Relaxed structures from a DFT study of the gas-phase insertion HfF4 + SiHCl → Hf(SiHClF)F3

They can include metastable forms and fragments. Learned potentials proposed many of the starting structures.

A free molecule (1 Cl, 4 F, 1 H, 1 Hf and 1 Si atoms, singlet), relaxed in ωB97X-D3(BJ):
8
pbc="F F F"
Hf 1.166 -0.398 -0.055
F 2.232 0.595 1.169
F 1.692 -0.368 -1.883
F 1.425 -2.205 0.475
F -2.525 -0.234 -0.874
Si -1.445 0.108 0.26
H -2.225 0.677 1.386
Cl -0.32 1.826 -0.48

An intermediate (1 Cl, 4 F, 1 H, 1 Hf and 1 Si atoms, singlet), relaxed in ωB97X-D3(BJ):
8
pbc="F F F"
Hf 0.251 -0.683 0.206
F 1.985 -0.645 0.979
F -1.488 0.291 -0.805
F -0.801 -1.828 1.301
F 0.559 -1.644 -1.406
Si -0.735 1.878 -0.763
H 0.644 1.104 -0.955
Cl -0.416 1.527 1.445
